Calculated properties

clean amorphous Al2O3 surface, surface Al atom (bonded to 3 O, and to Cl of the adsorbate; 0.2 Å below the adsorbate-free surface's top heavy atom) beside intact adsorbed HfCl4, coverage 0.90 per nm²
functional: HSE06 ΔSCF on r²SCAN+rVV10 geometries
remark: its lab check passed, but had no case like this; one small patch, and a learned potential made the glass; at best metastable, as a reacted form is lower
XPS chemical shift of Al 2p3/2 from the substrate component: 0.07 eV